Computed values

Task: estimate the r²SCAN+rVV10 shifted to the HSE06 gap result for Li2CaPuCl8 (space group P-1).
Answer: theoretical onset above band gap 0.49 eV, onset of direct absorption at 10 per μm 5.14 eV, direct absorption at 589 nm 0.00 per μm and efficiency of an ideal solar cell 0.5 μm thick by direct absorption 5.2 %

Task: estimate the r²SCAN+rVV10 result for tetragonal LaSn₂Sb (space group P4/mmm, #123).
Answer: volume 27.5 Å³ per atom

Task: estimate the DFT-r2SCAN result for rhombohedral LiHF₂ (space group R3̄m, #166).
Answer: bulk over shear modulus 3.01, longitudinal sound speed 5.90 km/s, transverse sound speed 2.83 km/s, mean sound speed 3.18 km/s, Debye temperature 468 K and minimum lattice thermal conductivity 1.6 W/(m K)

Q: What does DFT-r2SCAN give for Mg5Ag4Ga (space group P4/mmm)?
A: The electrons per atom (filled shells, Ag 4d) is 9.9, the band centre from the Fermi level (filled shells, Ag 4d) is -5.39 eV, the electrons per atom (filled shells, Ga 4s) is 1.6, the band centre from the Fermi level (filled shells, Ga 4s) is -6.15 eV, the electrons per atom (filled shells, Ga 4p) is 3.1 and the band centre from the Fermi level (filled shells, Ga 4p) is -2.98 eV.